First-principles data

We ran r2SCAN+D3(BJ) on triclinic As4SO7 (P-1) (at 6 gigapascals) and found that its crystallographic density D_x is 4.628 g/cm3, its mean nearest-neighbour (NN) spacing is 1.749 Å, its smallest first-neighbour distance of sulfur is 2.010 Å, its maximum first-shell bond length around sulfur is 2.010 Å and its volume change is -18.00 %.

We ran PET-OMAD-S (machine-learned potential) on Au2BiScSe4 (Amm2) and found that its frequency of the lowest Γ-point optical mode (negative values denote imaginary frequencies) is -39.85 cm⁻¹.

When BaCa3O4 (Cmmm) is calculated with DFT-LDA, the computed direct band gap is 2.523 eV.

When monoclinic RuPd5 (C2/m) (under uniaxial strain of -0.8% in the [100] direction) is calculated with r2SCAN meta-GGA, the DOS within ~0.2 eV of E_F is 1.530 states/eV per atom, the strain energy E_s is 0.611 meV/atom and the uniaxial stress σ (positive in tension) is -1.701 GPa.

We ran r2SCAN+D3(BJ) on BiAsSe (Pnma) and found that its DOS within ~0.4 eV of E_F is 0.079 states/eV per atom.

When rhombohedral Ga5B2P4Sb3 (R3m) is calculated with MACE-MPA-0 (machine-learned potential), the elastic stiffness coefficient c44 is 30.73 GPa, the ν_H is 0.295, the Vickers hardness (empirical model) is 5.261 GPa, the polycrystalline longitudinal sound velocity is 5.002 km s⁻¹, the polycrystalline transverse sound velocity is 2.698 km s⁻¹ and the elastic Debye temperature θ_D is 323.5 K.

When hexagonal TiZnAl (P63/mmc) (under uniaxial strain of -2% in the [1-100] direction) is calculated with DFT-LDA, the mean atomic volume is 14.5 Å³ per atom.

We ran DFT-LDA on monoclinic In4AlN3As2 (Cm) (under uniaxial strain of -2% in the [010] direction) and found that its computed bandgap is 0.00 eV.

When orthorhombic CrMn2AlB4 (Pmmm) is calculated with HSE06 hybrid DFT, the bulk modulus B is 288 GPa.

When WO3 (R-3c) (on the lattice of TeO3) is calculated with PET-MAD-S 1.6 (machine-learned potential), the elastic stiffness coefficient c44 is 116.6 GPa, the ν_H is 0.117, the polycrystalline longitudinal sound velocity is 4.948 km s⁻¹, the polycrystalline transverse sound velocity is 3.258 km s⁻¹ and the elastic Debye temperature θ_D is 469.8 K. When unstrained WO3 (phase not stated) is measured, the Debye temperature is 380 K (1 to 55 K, calorimetric, heat capacity).

We ran r2SCAN meta-GGA on cubic PdF2 (Pa-3) and found that its a-axis length is 5.290 Å, its crystallographic density D_x is 6.479 g/cm3 and its mean nearest-neighbour (NN) spacing is 2.161 Å. Measurements on it find a = 5.322 Å (high-pressure cubic). Measurements on PdF2 (tetragonal, P42/mnm) find a density of 5.8 g/cm³.

We ran PET-OMat-S (machine-learned potential) on tetragonal Pt2CoNiAl4 (P4mm) and found that its bulk modulus B is 174 GPa.